Calculated properties

| Formula | Symmetry | Case | Method | Remark | Result |
|---|---|---|---|---|---|
| amorphous phase of In-Ga-Zn-O with 2:1:3 cation stoichiometry | - | O atom (bonded to 3 In and 1 Zn; 3.25 Å from the defect) at interstitial H (charge -1; as H on metal; nearest metals Ga at 1.6 Å, In at 2.1 Å, In at 2.9 Å, Zn at 3.4 Å and Ga at 3.7 Å) | LAK on r2SCAN geometries | such values missed their lab check; a learned potential made the glass; usually not the lowest form at this charge; includes a lasting rearrangement of the glass; the sign means little, as η is near 1 | ¹⁷O NMR quadrupolar coupling parameter C_Q 3.79 MHz |
| bare Pt(111) | - | C atom (in C6H18N3Ti; bonded to 3 H and N; one of 6 alike) of the adsorbed product of the step Ti(NMe2)4 → Ti(NMe2)3* + NMe2*, coverage 0.94 per nm² | r2SCAN ΔSCF on r2SCAN+rVV10 geometries | not checked against measurements; the program warned about the relaxation's electronic state; the product may have lower forms | core-level C 1s binding-energy shift (relative to C bonded to 3 H and N in gaseous Ti(NMe2)4, a mean over 8 such atoms, after adding the adsorbate-free surface's work function) 0.20 eV; initial-state part of the C 1s shift (relative to C bonded to 3 H and N in gaseous Ti(NMe2)4, a mean over 8 such atoms, after adding the adsorbate-free surface's work function) 2.34 eV; final-state (screening) part of the C 1s shift (relative to C bonded to 3 H and N in gaseous Ti(NMe2)4, a mean over 8 such atoms, after adding the adsorbate-free surface's work function) -2.14 eV |
| gaseous Rh(OH) | - | name: hydroxorhodium | binary-encounter-Bethe (BEB) theory on G0W0 levels//ωB97X-D3(BJ) | not checked against measurements | maximum total ionisation cross section by electron impact 9.91 Å²; electron energy E_max at peak ionization cross section 76 eV |
| aluminium phosphide | F-43m, No. 216 | (100) cleavage, interlayer spacing 1.37 Å at the cut, Al termination on one face and P on the other | r2SCAN meta-GGA | may depend on the slab's thickness | largest site magnetic moment with the two halves moved rigidly far apart 0.18 Bohr magnetons |
| amorphous InGaZnO4 | - | O atom (neighbours Ga at 1.82 Å (which has 4 O), Ga at 1.89 Å (4 O), In at 2.12 Å (6 O); 2.58 Å from the defect) at interstitial H (charge -1; as H on metal; nearest metals Ga at 1.7 Å, Zn at 1.7 Å, Zn at 2.7 Å, Ga at 3.3 Å and Ga at 3.3 Å) | LAK on r2SCAN geometries | such values missed their lab check; a learned potential made the glass; usually not the lowest form at this charge; includes a lasting rearrangement of the glass | ¹⁷O NMR quadrupolar coupling parameter C_Q 4.76 MHz; ηQ 0.78 |
| amorphous ternary oxide containing indium and gallium in a mole ratio of 3 to 1 | - | Ga atom (bonded to 4 O; 3.25 Å from the defect) at interstitial H (charge -1; as H on metal; nearest metals Ga at 1.7 Å, In at 2.3 Å, Ga at 2.9 Å, Ga at 3.2 Å and In at 3.3 Å) | r2SCAN meta-GGA | such values missed their lab check; a learned potential made the glass; usually not the lowest form at this charge; the sign means little, as η is near 1 | ⁷¹Ga quadrupolar coupling constant C_Q -20.4 MHz; ηQ 0.97 |
| VSi2 | P6222 | free-standing 0.61 nm diameter [0001] nanowire, 15 atoms per repeat, as V5Si10 | RPBE on rescaled r2SCAN geometries | partly reconstructed from the ideal cut; functionals differ widely on its moments; its moments gain little, and may vanish with more k-points | maximum atomic magnetic moment 0.56 Bohr magnetons; algebraically smallest magnetic moment on any atom (largest moment defined as positive) -0.03 Bohr magnetons; sum of local magnetic moments per 15-atom cell 0.74 Bohr magnetons |
| B3 aluminum arsenide | - | Al-on-As antisite defect (Al_{As}), total magnetization (μB): 3 for q = +1, 2 for q = 0 | DD-r2SCAN | the carrier changes its orbital on the way; from an extrapolated curve; such barriers missed their lab check, and real ones can be far lower | classical barrier for electron capture at charge state +1 (configuration-coordinate diagram) 0.92 eV; classical activation energy for hole capture at charge 0, from the CC diagram 0.36 eV |
| alpha-gallium(III) nitride | - | Ca atom occupying a Ga lattice site paired with a Mn atom occupying a Ga lattice site (Ca_{Ga}–Mn_{Ga}), charge +1, spin 1, about Cs symmetry, nucleus: Ga with 4 N at 1.91 to 2.02 Å, 3.25 Å from the atom with the most spin, mean of 2 alike | r2SCAN on HSE06 geometries | - | ⁶⁹Ga quadrupole coupling constant 30.3 MHz; spin density integrated over the atom's Voronoi cell 0.011 electrons |
| aqueous conversion of [Y(C10H12N2O8)(H2O)2]⁻ (dodecahedral, singlet, ligand bound by 2 amine N and 4 carboxyl O) to [Y(C10H12N2O8)(H2O)]⁻ (pentagonal bipyramidal, singlet, ligand bound by 2 amine N and 4 carboxyl O) | - | balanced by liquid water; ligand, in any protonation state: ethylenediaminetetraacetate | LC-ωPBE-D3(BJ)/SMD//B3LYP-D4 with no outer waters | not checked against measurements | ΔG°(25 °C) 5.6 kJ mol⁻¹ |
| P-doped silica glass (PSG, atomic P/Si = 1/8, Si32P4O74 supercell) | - | reaction P=O + HCl → P(Cl)-OH of one molecule with one P=O bond, attack on P at one representative 1.45 Å double bond whose O is attached to 1 P, with P–O distances of 1.45, 1.57, 1.57 and 1.58 Å around the attacked atom | rev-vdW-DF2 on r2SCAN+rVV10 geometries | the same calculation in r2SCAN+rVV10 missed its lab check on reaction energies; the glass is a bond-switching model | ΔEr with respect to the isolated gas molecule and the empty glass host (exothermic if < 0) 0.68 eV |
| O_N substitutional at a three-Ga-backed N dangling-bond site near a Si3N4/polar-face GaN interface | - | distance from interface 2 1.1 Å, within GaN, (000-1) N-face in contact with Si3N4 | HISS | one site in one model; a metastable level in HSE06; the carrier is trapped on other atoms nearby; the same calculation in HSE06 missed its lab check | defect transition level (+1/0) above EV of GaN 1.15 eV |
| free-standing (101) slab of polar orthorhombic (Pca21) Hf0.5Zr0.5O2 with 8 cation layers | - | (1×2) slab polarized along c, alternating planes of hafnium and zirconium, 1 O²⁻ per 74 Å² cell taken from the negative face and placed on the positive face | r2SCAN+rVV10 | not checked against measurements; the k-mesh can miss a band edge | bulk-referenced electron affinity (positive polarization face) 2.58 eV; electron affinity of the P− face measured from the bulk EC 1.89 eV |
| α-cristobalite SiO2(101) surface with 4.9 single silanol groups per nm² | - | C atom (in C3MnO3; bonded to O and Mn; one of 3 alike) of the adsorbed product of the step O-H* + Mn(MeCp)(CO)3 → O-Mn(CO)3* + MeCpH, adsorption density 0.61 nm⁻² | HSE06 ΔSCF on r2SCAN+rVV10 geometries | its lab check passed, but had no case like this; the product may have lower forms; less sure, as electrons probably drifted into a level that the hole pulls down | binding energy Eb of the carbon 1s level with respect to the vacuum level of the surface without adsorbates (calibrated to one measured line) 293.35 eV |
| organosilicate glass (SiCOH) with one methyl group to each Si (modelled as Si22C22O33H66) | - | reaction Si-CH3 + H2S → Si-SH + CH4 of one molecule with one Si-CH3 bond, at one 1.84 Å bond picked for a low transition state, with the attacked Si bonded to 3 O and 1 C, and the leaving C to 3 H and 1 Si at angles of 111°, 111° and 112° to the bond, before the molecule comes | r2SCAN+rVV10 | the glass is a bond-switching model | Bader effective charge of the Si being attacked 3.14 e; Bader charge on the leaving C atom -0.73 e |
| amorphous ternary oxide containing indium and zinc in a mole ratio of 5 to 1 | - | In atom (neighbours O at 2.10, 2.17, 2.20 and 2.23 Å; H at 1.75 Å; nearest metal In at 3.02 Å; 1.75 Å from the defect) at an O vacancy holding one H (charge -1; as H on metal; the missing O was bonded to 4 In; nearest metals In at 1.9 Å, In at 2.0 Å, In at 2.3 Å, In at 2.9 Å and Zn at 3.7 Å) | LAK ΔSCF on r2SCAN geometries | not checked against measurements; a learned potential made the glass; it may ionize in a larger cell; metals trap two of the electrons, and in HSE06 such forms are almost never as stable as charge +1; without the cell's charged background, about 0.2 eV higher per unit of positive charge | indium 3d core-level binding energy minus its mean value in the film without defects -0.35 eV |